Computed values

Compound, Space group, Theory, X-ray linear dichroism (XLD) at the lithium K edge [Mb], Bethe-Salpeter exciton binding energy Eb of the first Li 1s absorption peak [eV]
Cs2LiAlF6, Fm-3m, BSE on r²SCAN, 0.000, 2.9